{"formula": "As2 Cs2 O6 Pu1", "sg": "C2/m", "xc": "r2SCAN+rVV10 shifted to the HSE06 gap", "static refractive index n(0)": 1.92, "electronic contribution to the dielectric constant": 3.70, "refractive index n (λ = 589 nm)": 2.01, "long-wavelength Δn": 0.179, "589 nm birefringence": 0.234, "direct absorption onset at α = 1 μm⁻¹ [eV]": 2.72}
{"formula": "Cu1 Sc3 Se1", "sg": "Cmcm", "xc": "r²SCAN", "average Sc Bader charge [e]": 1.36, "average Cu Bader charge [e]": -2.36, "average Se Bader charge [e]": -1.73}
{"formula": "La3 Mg2 Sc1", "sg": "P4/mmm", "xc": "r²SCAN", "plasma frequency [eV]": 2.90, "Fermi-surface rms average of v_F [×10⁵ m/s]": 2.85, "ρ_0 × λ [×10⁻¹⁶ Ω m²]": 18.6, "lowest Drude plasma frequency [eV]": 2.39, "maximum Drude plasma frequency [eV]": 3.13, "resistivity × MFP along the best axis [×10⁻¹⁶ Ω m²]": 15.8}
{"formula": "Y2RuIr3Si4", "sg": "P-4m2", "case": "193Ir Mössbauer spectrum", "xc": "r²SCAN", "mean isomer shift δ with respect to metallic iridium [mm/s]": 1.04}
{"formula": "Li3 O6 Rh2 Tl1", "sg": "C2/m", "xc": "r²SCAN", "electron DOS effective mass [mₑ]": 1.1, "effective density of states at the conduction band edge at 300 K [cm^-3]": 2.8e+19, "ΔE to next CB [eV]": 0.41, "valence-band hole effective mass [mₑ]": 3.8, "valence band DOS mass [mₑ]": 5.4, "valence band effective density of states N_v at 300 K [cm^-3]": 3.1e+20}
{"formula": "Ti5NbMn6", "sg": "Immm", "xc": "r²SCAN", "local magnetic moment on Nb [μB]": -0.62}
{"formula": "C1 Co12 Ge4 U6", "sg": "Im-3m", "xc": "r²SCAN", "mass density [g cm⁻³]": 12.2}
{"formula": "Au1 Ni1 O4 Rb2", "sg": "Cm", "xc": "HSE", "calculated electronic band gap [eV]": 2.68}